{"compound": "dimanganese arsenide(1 1 0)", "space_group": "F4̄3m", "system": "film 5.8 angstroms in thickness", "method": "PBEsol", "remark": "doubtful", "average nearest-neighbor distance [Å]": 2.354, "separation of the film's two opposite outermost atomic planes [Å]": 4.210, "min. internuclear distance [Å]": 2.302}